Computed values

1. α-cristobalite SiO2(101) with 4.9 single silanols per nm², band of the umbrella of CH3 bonded to Si (3 modes per cell) at the reacting site after the step Hf-O-H* + SiMe3(NMe2) → Hf-O-SiMe3* + HNMe2 (earlier: HfCl4 binds at O-H and loses Cl as HCl, then H2O replaces the grafted group's Cl with OH, releasing HCl (three times)), 1.6 nm² cell: GGA-PBEsol (remark: not checked against measurements; another conformer than in r2SCAN+rVV10; a dipole slope is far from the other methods'; the product may have lower forms) infrared intensity (per cell, field normal to the surface) 41 km/mol